Calculated properties

Compound & Case & Functional & ¹⁷O isotropic hyperfine coupling constant [MHz] & ¹⁷O dipolar hyperfine coupling T (A∥ = a_iso + 2T) [MHz] & N↑ − N↓ in the atom's Voronoi cell [electrons] \\
\hline
m-hafnium(IV) oxide & Ta_{Hf}-La_{Hf} complex, charge -1, spin 1/2, about C1 symmetry, nucleus: O with 3 Hf at 2.07 to 2.34 Å, 1 Ta at 2.25 Å and 1 O at 2.38 Å, 2.25 Å from the atom with the most spin & PBEsol on HSE06 geometries & 0.79 & -3.46 & 0.039 \\